CaAg4P2 (Cmmm), at 10 GPa; HSE06; calculated band gap: 0.00 eV
La2Te3 (R-3c); HSE06; calculated min. direct gap: 2.461 eV; hole effective mass (harmonic mean over directions): 0.513 m_0 [measured: La2Te3 (I-43d): band gap = 1.4 eV]
H4GeNCl3 (R3), at 2 GPa; r²SCAN+D3(BJ); lowest Γ-point phonon frequency excluding acoustic modes (imaginary reported as negative): 55.40 cm⁻¹
InAl4PAs4 (Cm); r2SCAN; calculated band gap: 1.69 eV